Computed values

With HSE06 on r2SCAN geometries, we obtain for an O atom (bonded to 1 In and 2 Ga; 2.44 Å from the defect) at interstitial H (charge +1; as a hydroxyl; nearest metals Ga at 2.4 Å, In at 2.6 Å, Ga at 3.1 Å, Ga at 3.2 Å and In at 3.2 Å) in a-In-Ga-O (cation ratio In:Ga = 1:2) (remark: such values missed their lab check; a learned potential made the glass; includes a lasting rearrangement of the glass) a ¹⁷O quadrupole coupling C_Q (eQV_zz/h) of 5.12 MHz.
With HSE06 hybrid DFT, we obtain for a nearest-neighbor $\mathrm{Zr_{Al}}$–$\mathrm{Sc_{Al}}$ pair in wurtzite aluminum nitride (charge -1, spin 1, about Cs symmetry, nucleus: Sc with 4 N at 2.07 to 2.13 Å, part of the defect, 2.79 Å from the atom with the most spin) a Voronoi atomic spin population ρ of 0.453 electrons, a local s-channel spin population (PAW-sphere projection) of 0.007 electrons, a p-projected spin magnetization within the atom's PAW sphere of 0.033 electrons and an integrated d spin density inside the atomic PAW sphere of 0.338 electrons.
With HSE06 hybrid DFT, we obtain for a nearest-neighbor $\mathrm{Si_{Al}}$–$\mathrm{Hf_{Al}}$ pair in theta-alumina (charge +1, spin 1/2, on the Al site with 4 O at a mean 1.77 Å and the Al site with 6 O at a mean 1.93 Å, about Cs symmetry, nucleus: Hf with 6 O at 2.03 to 2.25 Å, part of the defect and with the most spin) (remark: hardly checked against measurements for such a metal; this charge is never the stable one; the orbital term is left out, and may be large; the isotropic part lacks core polarization) a hafnium-177 hyperfine interaction tensor eigenvalue closest to zero of 210 MHz, a hafnium-177 hyperfine interaction tensor eigenvalue with the middle absolute value of 236 MHz and a hafnium-177 hyperfine interaction tensor eigenvalue farthest from zero of 251 MHz.
Calculations on an ordered monolayer of the sulfonic acid C18H38O3S (R-SO3H → RSO3* + ½ H2, R = octadecyl) on bare Au(111) with r2SCAN+rVV10 on rev-vdW-DF2 geometries (remark: this kind of calculation missed its lab check; without the herringbone reconstruction) yield a grafting density σ with minimum energy per molecule (σ = 3.43, 3.92 or 4.58) of 4.58 molecules/nm².